Simulation summary

According to DFT-r2SCAN, FeRh$_{2}$Pd in #123 has a volumetric mass density of 11.10 g/cm³, an E$_{coh}$ of 4.99 eV/atom and a density of states at the Fermi energy of 0.735 per eV per atom. At the DFT-r2SCAN level, Hf$_{7}$Pd$_{35}$Te$_{12}$ in #12 shows a volumetric mass density of 9.52 g/cm³, an energy relative to competing phases of 32 meV per atom, an E$_{coh}$ of 4.60 eV/atom and a density of states at the Fermi energy of 0.44 per eV per atom. At the r²SCAN+rVV10 level, Al3AsP2 in Cmc21 shows a volumetric mass density of 2.85 g/cm³, an energy relative to competing phases of 7 meV per atom and an E$_{coh}$ of 4.25 eV/atom. According to r²SCAN+rVV10, Sc3Pb2N2 in P-3m1 has a volumetric mass density of 7.85 g/cm³, an E$_{coh}$ of 5.42 eV/atom and a density of states at the Fermi energy of 0.215 per eV per atom.